Σ21 (4-21)[11-2] symmetric tilt grain boundary in diamond-cubic C
functional: DFT (PBEsol)
remark: from thin grains and few k-points, so it can be tenths of an eV off; the cell has a built-in field
E_HOMO − E_VBM,bulk: -0.21 eV
lowest empty level referenced to the bulk CBM: -0.17 eV

SrSnO3 crystallized in a perovskite lattice, epitaxial (001) film, in-plane biaxial strain of +2%, orthorhombic Pnma, pseudocubic a ≤ b, monodomain, 0 K, strain held fixed
functional: r²SCAN+rVV10 with PBEsol's Born charges and ε∞
remark: not checked against measurements
minimum eigenvalue of the total (electronic + ionic) dielectric tensor: 15.5
second-largest principal static dielectric constant: 16.1
maximum principal static relative permittivity: 20.8

a free-standing (111) film of 5 cation layers cut from polar orthorhombic (Pca21) HfO2, polar axis c, with 1 × (OH⁻ added on the positive face and H⁺ added on the negative face) per 45 Å² cell
functional: r²SCAN+rVV10
remark: not checked against measurements
film-center polar displacement along the bulk polar direction divided by the bulk polar displacement: 103 %
magnitude of the in-plane cation–anion polar displacement at the film center: 0.234 Å
polar displacement of cations relative to anions at the film center, toward the positive surface: 0.180 Å

alpha-quartz SiO2 [P3221], Se_O, μ_tot(q = +2) = 2 μB, μ_tot(q = +1) = 1 μB, q = +1 in a metastable atomic configuration
functional: HISS
remark: the spin is unsure; such values missed their lab check
reorganisation energy λ for q = +2, starting at the q = +1 equilibrium geometry: 1.09 eV
HR factor, q = +2, starting at the q = +1 geometry: 31
ħω_eff, charge state q = +2, along the +2/+1 configuration coordinate: 26 meV
reorganisation energy λ for q = +1, starting at the q = +2 equilibrium geometry: 1.12 eV
HR factor, q = +1, starting at the q = +2 geometry: 33
ħω_eff, charge state q = +1, along the +2/+1 configuration coordinate: 26 meV